First-principles data

FeAg in P4/mmm, no. 123 by PW91 => net spin moment 1.4 μB per atom